At the GGA-PBEsol level, Li₂BaTiO₄ (space group I-42m) shows a hole conductivity effective mass (directional harmonic mean) of 1.279 m_e, a G_Hill of 32.73 GPa, an E_Hill of 86.49 GPa, a C11 of 141.6 GPa and a C12 of 64.14 GPa.

At the GGA-PBEsol level, LiNbTe₂ (space group P6₃/mmc) shows a me* of 0.45 m_e.